## NaBi2NbO6 (space group P2_1/c)
GGA-PBEsol results
conduction-band effective mass: 0.88 m_e

## Al6N4AsP (space group Cm)
r²SCAN results
conduction-band effective mass: 0.37 m_e